Formula  System  Functional  Remark  Formation energy in the 0 charge state with the Fermi level at the valence band maximum [eV]  Formation energy in the -1 charge state with the Fermi level at the valence band maximum [eV]
walstromite (Ca2BaSi3O9)  Li replacing Ca (Li_Ca), site 2i at 0.27 0.22 0.49, in the growth that favours it most  r2SCAN with HSE06 band edges  further charges may be stable  1.66  3.36